Calculated properties

rutile MgF2 (space group P42/mnm), Sn on Mg's site | hybrid DFT (HSE06) | shortest Sn–F bond length, q = -1: 2.27 angstrom | displacement of Sn from the lattice site in charge state -1: 0.05 angstrom
orthorhombic yttrium(III) fluoride, Sn-on-Y substitution (SnY) | DD-RSH-CAM | shortest Sn–F bond length, q = +1: 1.99 angstrom | displacement of Sn from the lattice site in charge state +1: 0.08 angstrom | shortest Sn–F bond length, q = -1: 2.42 angstrom | displacement of Sn from the lattice site in charge state -1: 0.10 angstrom | shortest Sn–F bond length, q = -2: 2.40 angstrom | displacement of Sn from the lattice site in charge state -2: 0.36 angstrom